First-principles data

r²SCAN predicts that EuCo9Si2 [I41/amd] has a volume of 12.4 Å3/atom.
r²SCAN predicts that monazite-type praseodymium orthovanadate has a volume of 13.6 Å3/atom.
r²SCAN gives intermetallic La6Sc2Mg [C2/m, #12] a volume of 32.8 Å3/atom.
r²SCAN gives Ta5Ge3 [P63/mcm] a volume of 16.6 Å3/atom.
r²SCAN predicts that intermetallic Y2RhCu [Amm2, #38] has a volume of 21.3 Å3/atom.
r²SCAN gives Ti2W2Rh [I4/mmm] a volume of 15.4 Å3/atom.
r2SCAN+rVV10 gives silver copper tin selenide (Ag2CuSnSe4) [I-4, #82] a volume of 25.0 Å3/atom.
r2SCAN+rVV10 predicts that C11H14OS [P-1, #2] has a volume of 9.1 Å3/atom.